Simulation summary

When Rb4KPu3O12 [I4/m] is calculated with r2SCAN+U, the average atomic basin volume of rubidium from Bader analysis is 23.8 Å3, the average atomic basin volume of potassium from Bader analysis is 17.1 Å3, the average atomic basin volume of plutonium from Bader analysis is 13.7 Å3 and the average atomic basin volume of oxygen from Bader analysis is 15.2 Å3.
When Th3In5 [Cmcm] is calculated with r²SCAN, the average atomic basin volume of thorium from Bader analysis is 27.2 Å3 and the average atomic basin volume of indium from Bader analysis is 28.1 Å3.
We ran r²SCAN on hcp samarium [P63/mmc, hexagonal] and found that its average atomic basin volume of samarium from Bader analysis is 34.8 Å3.
We ran r²SCAN on cubic Mo-Mn-Co compound MoMnCo4 [F-43m, cubic] and found that its average atomic basin volume of molybdenum from Bader analysis is 15.1 Å3, its average atomic basin volume of manganese from Bader analysis is 11.3 Å3 and its average atomic basin volume of cobalt from Bader analysis is 11.5 Å3.
We ran r²SCAN on Y6MgNi2 [Immm] and found that its average atomic basin volume of yttrium from Bader analysis is 23.4 Å3, its average atomic basin volume of magnesium from Bader analysis is 35.2 Å3 and its average atomic basin volume of nickel from Bader analysis is 28.9 Å3.
We ran r²SCAN on hexagonal lutetium aluminum carbide LuAl3C3 [P63/mmc, hexagonal] and found that its average atomic basin volume of lutetium from Bader analysis is 12.3 Å3, its average atomic basin volume of aluminum from Bader analysis is 4.4 Å3 and its average atomic basin volume of carbon from Bader analysis is 19.7 Å3.
We ran r²SCAN on orthorhombic Na2UTeO7 [Ama2, orthorhombic] and found that its average atomic basin volume of sodium from Bader analysis is 8.7 Å3, its average atomic basin volume of uranium from Bader analysis is 14.2 Å3, its average atomic basin volume of tellurium from Bader analysis is 8.4 Å3 and its average atomic basin volume of oxygen from Bader analysis is 15.4 Å3.
When tetragonal Mo-Rh-Zn compound Mo2Rh9Zn [P4/mmm, tetragonal] is calculated with r²SCAN, the average atomic basin volume of molybdenum from Bader analysis is 12.3 Å3, the average atomic basin volume of rhodium from Bader analysis is 14.6 Å3 and the average atomic basin volume of zinc from Bader analysis is 10.8 Å3.
When orthorhombic vanadium gold silicide V12Au3Si [Pmmm, orthorhombic] is calculated with r²SCAN, the average atomic basin volume of vanadium from Bader analysis is 11.6 Å3, the average atomic basin volume of gold from Bader analysis is 22.5 Å3 and the average atomic basin volume of silicon from Bader analysis is 18.3 Å3.
We ran r²SCAN on U3Au3Sn4 [I-43d] and found that its average atomic basin volume of uranium from Bader analysis is 23.0 Å3, its average atomic basin volume of gold from Bader analysis is 25.1 Å3 and its average atomic basin volume of tin from Bader analysis is 26.2 Å3.
When rhombohedral Sc-Ni-Ga compound Sc4Ni3Ga [R-3m, rhombohedral] is calculated with r²SCAN, the average atomic basin volume of scandium from Bader analysis is 11.1 Å3, the average atomic basin volume of nickel from Bader analysis is 21.1 Å3 and the average atomic basin volume of gallium from Bader analysis is 23.0 Å3.
We ran r²SCAN on orthorhombic Ag-In compound Ag5In [Amm2, orthorhombic] and found that its average atomic basin volume of silver from Bader analysis is 18.0 Å3 and its average atomic basin volume of indium from Bader analysis is 18.6 Å3.
When tetragonal lanthanum diselenide [P4/nmm, tetragonal] is calculated with r2SCAN+rVV10, the average atomic basin volume of lanthanum from Bader analysis is 20.6 Å3 and the average atomic basin volume of selenium from Bader analysis is 28.0 Å3.
When monoclinic barium yttrium fluoride Ba2YF7 [P21/c, monoclinic] is calculated with r²SCAN, the average atomic basin volume of barium from Bader analysis is 23.1 Å3, the average atomic basin volume of yttrium from Bader analysis is 12.2 Å3 and the average atomic basin volume of fluorine from Bader analysis is 15.3 Å3.
When CoNi15Ge4 [P4/mmm] is calculated with r²SCAN, the average atomic basin volume of cobalt from Bader analysis is 10.4 Å3, the average atomic basin volume of nickel from Bader analysis is 10.6 Å3 and the average atomic basin volume of germanium from Bader analysis is 12.3 Å3.
When Ag6Ga2Sn [C2/c] is calculated with r²SCAN, the average atomic basin volume of silver from Bader analysis is 18.2 Å3, the average atomic basin volume of gallium from Bader analysis is 16.1 Å3 and the average atomic basin volume of tin from Bader analysis is 23.9 Å3.
When monoclinic yttrium sesquibromide [C2/m, monoclinic] is calculated with r2SCAN+rVV10, the average atomic basin volume of yttrium from Bader analysis is 22.8 Å3 and the average atomic basin volume of bromine from Bader analysis is 33.9 Å3.
When monoclinic Ca-In-Al compound Ca3In4Al2 [C2/m, monoclinic] is calculated with r²SCAN, the average atomic basin volume of calcium from Bader analysis is 15.3 Å3, the average atomic basin volume of indium from Bader analysis is 35.2 Å3 and the average atomic basin volume of aluminum from Bader analysis is 23.0 Å3.
We ran r²SCAN on orthorhombic palladium zirconium nitride PdZr6N4 [Cmcm, orthorhombic] and found that its average atomic basin volume of palladium from Bader analysis is 25.9 Å3, its average atomic basin volume of zirconium from Bader analysis is 13.4 Å3 and its average atomic basin volume of nitrogen from Bader analysis is 12.9 Å3.
When Ni2InP [Pmmn] is calculated with r²SCAN, the average atomic basin volume of nickel from Bader analysis is 12.0 Å3, the average atomic basin volume of indium from Bader analysis is 18.9 Å3 and the average atomic basin volume of phosphorus from Bader analysis is 14.8 Å3.
We ran r²SCAN on MoPd5Au2 [I4/mmm] and found that its average atomic basin volume of molybdenum from Bader analysis is 13.4 Å3, its average atomic basin volume of palladium from Bader analysis is 15.2 Å3 and its average atomic basin volume of gold from Bader analysis is 17.6 Å3.
When Nd3CoAlS7 [P63] is calculated with r²SCAN, the average atomic basin volume of neodymium from Bader analysis is 18.7 Å3, the average atomic basin volume of cobalt from Bader analysis is 10.8 Å3, the average atomic basin volume of aluminum from Bader analysis is 4.9 Å3 and the average atomic basin volume of sulfur from Bader analysis is 27.3 Å3.
When tetragonal Ta-Nb-Pd compound Ta4Nb4Pd [I4/mmm, tetragonal] is calculated with r²SCAN, the average atomic basin volume of tantalum from Bader analysis is 17.7 Å3, the average atomic basin volume of niobium from Bader analysis is 16.9 Å3 and the average atomic basin volume of palladium from Bader analysis is 19.9 Å3.
We ran r²SCAN on Y5Rh2Sb [I4/mcm] and found that its average atomic basin volume of yttrium from Bader analysis is 18.8 Å3, its average atomic basin volume of rhodium from Bader analysis is 32.4 Å3 and its average atomic basin volume of antimony from Bader analysis is 42.9 Å3.
When monoclinic cobalt dioxide [C2/m, monoclinic] is calculated with r2SCAN+U+rVV10, the average atomic basin volume of cobalt from Bader analysis is 6.7 Å3 and the average atomic basin volume of oxygen from Bader analysis is 11.4 Å3.
When tetragonal Rh-Ag-Zn compound RhAgZn2 [P4/mmm, tetragonal] is calculated with r²SCAN, the average atomic basin volume of rhodium from Bader analysis is 17.3 Å3, the average atomic basin volume of silver from Bader analysis is 16.1 Å3 and the average atomic basin volume of zinc from Bader analysis is 11.7 Å3.
We ran r²SCAN on rhombohedral barium hafnium iridium oxide Ba4HfIr3O12 [R-3m, rhombohedral] and found that its average atomic basin volume of barium from Bader analysis is 22.1 Å3, its average atomic basin volume of hafnium from Bader analysis is 9.7 Å3, its average atomic basin volume of iridium from Bader analysis is 11.6 Å3 and its average atomic basin volume of oxygen from Bader analysis is 12.3 Å3.
When orthorhombic Er-Au compound ErAu [Cmcm, orthorhombic] is calculated with r²SCAN, the average atomic basin volume of erbium from Bader analysis is 16.3 Å3 and the average atomic basin volume of gold from Bader analysis is 29.3 Å3.
When Ca3SbP [C2/m] is calculated with r2SCAN+rVV10, the average atomic basin volume of calcium from Bader analysis is 15.3 Å3, the average atomic basin volume of antimony from Bader analysis is 54.7 Å3 and the average atomic basin volume of phosphorus from Bader analysis is 39.2 Å3.
We ran r²SCAN on orthorhombic cesium zinc oxide Cs2Zn3O4 [Ibam, orthorhombic] and found that its average atomic basin volume of cesium from Bader analysis is 29.8 Å3, its average atomic basin volume of zinc from Bader analysis is 11.1 Å3 and its average atomic basin volume of oxygen from Bader analysis is 15.2 Å3.
We ran r²SCAN on monoclinic Mg-Zn-In compound Mg2ZnIn3 [Cm, monoclinic] and found that its average atomic basin volume of magnesium from Bader analysis is 8.3 Å3, its average atomic basin volume of zinc from Bader analysis is 23.7 Å3 and its average atomic basin volume of indium from Bader analysis is 31.2 Å3.
When C27H26O5S [P1] is calculated with r2SCAN+rVV10, the average atomic basin volume of carbon from Bader analysis is 9.7 Å3, the average atomic basin volume of hydrogen from Bader analysis is 6.6 Å3, the average atomic basin volume of oxygen from Bader analysis is 13.5 Å3 and the average atomic basin volume of sulfur from Bader analysis is 25.9 Å3.